DFT results

a (11-20)-oriented V₂S₃ surface (R-3c) (d_slab = 8.4 Å) was studied in hybrid DFT (HSE06) (remark: doubtful), where its calculated bandgap energy equals 0.63 eV.
Within hybrid DFT (HSE06), Ga4AlPSb4 (R3m) is found to have a calculated bandgap energy of 0.00 eV.